DFT results

Q: What does PBEsol at r2SCAN's lattice give for a defect pair of Ge-site Al and a H interstitial in rutile GeO2 (P4_2/mnm, No. 136) (charge 0, C1 symmetry)?
A: The d(H–O) at the defect is 1.007 Å, the H···O distance from the defect H atom to the nearest acceptor it points toward is 1.878 Å and the average Al–O bond length over 4 bonds to the defect Al is 1.868 Å.

Q: What does rev-vdW-DF2 + harmonic transition-state theory give for inward diffusion of H at the Ru(10-11) surface (1.5 H atoms/nm², from its most stable site on the surface to that up to 2.15 Å deep, no tunneling) (remark: this method missed its lab check)?
A: The log₁₀[k(200 °C)/s⁻¹] is -4.4, the log₁₀[k(300 °C)/s⁻¹] is -1.4 and the log₁₀[k(400 °C)/s⁻¹] is 0.8.

Task: estimate the B3LYP-D4/C-PCM result for aqueous H2O2–HCl oxidation of the Si–H bond of SiH(GeH3)2–H as a molecular model of SiGe (3 further explicit waters, etchant at 1 mol/L, its parts already together, one-step oxidation) (remark: this method missed its lab check).
Answer: increase in Gibbs energy at 25 °C across the pair of points setting the barrier in ωB97M-V 114.7 kJ mol⁻¹

Q: What does r2SCAN ΔSCF give for a defect pair of C-site N and C-site S in 4H-SiC (P6_3mc, No. 186) (4H polytype, charge +1, on the C site with 4 Si at 1.88 to 1.90 Å and the C site with 4 Si at 1.89 Å, atom: N with 4 Si at 1.82 to 2.06 Å, part of the defect) (remark: such values missed their lab check)?
A: The N 1s core-level binding energy shift relative to substitutional N on the C site in charge state +1 is -0.86 eV, the initial-state component of the N 1s XPS chemical shift, referenced to nitrogen substituting for carbon in the +1 charge state is -0.65 eV and the final-state component of the N 1s CLS (vs. N_C with q = +1) is -0.21 eV.

Task: estimate the RPBE//r2SCAN+rVV10 result for the reaction NH3(g) + Cl* → NH2* + HCl(g) (exchange with a surface group; the molecule's H atom bonds to the surface group's Cl atom, and the rest of the molecule stays on the surface) at a surface In atom on otherwise clean (10-10)-oriented InN surface (a neighbouring N bears H, 1.61 nm² cell) (remark: not checked against measurements).
Answer: E_ads before reaction (negative = bound) -1.09 eV and reaction energy after desorption of the gaseous product, relative to the separated reactants 0.99 eV

Task: estimate the TASK result for Zn_Hf near the a-HfO2/a-InGaZn4O7 interface (2.5 Å into the amorphous HfO2 from interface 1, at a site bonded to 7 O) (remark: one site in one model; a metastable level in HSE06; involves a charge at which the stack's own anions bond to each other; not converged with the cell's size; the same calculation in HSE06 missed its lab check).
Answer: +2/+1 trap level above the valence band edge of amorphous InGaZn4O7 0.93 eV

Task: estimate the rev-vdW-DF2 result for CH3CH2CHCH2 on the (100) surface of rhodium.
Answer: ΔZPVE on adsorption -0.05 eV, adsorbate net charge from Bader charge analysis -0.09 e, change in work function due to adsorption of one adsorbate per 1.16 nm² -0.61 eV and wavenumber of the stiffest harmonic adsorbate mode 3015 cm-1

Task: estimate the r2SCAN with semicore states result for an O atom (bonded to 3 Ga at 1.84 to 1.98 Å) in amorphous In-Ga oxide (In:Ga = 1:1) (defect-free, quenched sample 7) (remark: such values missed their lab check; a learned potential made the glass).
Answer: electric quadrupole coupling constant C_Q of the O-17 nucleus 4.49 MHz

Q: What does PW6B95-D3(BJ)//ωB97X-D3(BJ) give for the ligand redistribution Ta(C2H5)F4(g) + Zn(C2H5)2(g) → Ta(C2H5)2F3(g) + Zn(C2H5)F(g) (remark: not checked against measurements)?
A: The 298 K reaction enthalpy is 57.4 kJ mol⁻¹.

Task: estimate the r2SCAN ΔSCF on r2SCAN+rVV10 geometries result for an N atom (in C4H12N2Si; bonded to 2 C and Si; N-C 1.45 Å, N-Si 1.71 Å) of the adsorbed product of the step N-SiH(NMe2)2* + H → N-SiH(NMe2)(NMeCH2)* + H2 (earlier: SiH(NMe2)3 binds at N-H and loses NMe2 as HNMe2) on NH2/NH-terminated β-Si3N4(0001) with 6.0 NH2 nm⁻² and 6.0 NH nm⁻² (coverage 0.67 per nm²) (remark: its lab check passed, but had no case like this; the product may have lower forms).
Answer: N 1s BE (vs. E_vac of the adsorbate-free surface, one-point calibration to experiment) 402.68 eV, N 1s relative binding energy (substrate line set to zero) 2.26 eV, initial-state contribution to the N 1s core-level shift relative to the substrate peak 1.43 eV and final-state (screening) contribution to the N 1s binding energy shift from the substrate line 0.83 eV

Q: What does DD-r2SCAN give for Ti-site Fe in anatase TiO2 (net spin 4 μB at charge 0 and 5 μB at charge -1) (remark: the host also self-traps holes; such barriers missed their lab check, and real ones can be far lower)?
A: The Marcus barrier height for hole trapping at the defect with charge -1 is 0.00 eV.

Task: estimate the r2SCAN+rVV10//rev-vdW-DF2 result for the SiH2Cl–H bond-breaking step SiH3Cl* → SiH2Cl* + H* on Si-terminated NiSi2(111) with 1.7 PF3 nm⁻² preadsorbed (1.15 nm² cell) (remark: the same calculation in rev-vdW-DF2 missed its lab check on clean surfaces' barriers; an adsorbed state may be short-lived).
Answer: reverse activation barrier from the separately adsorbed products 1.67 eV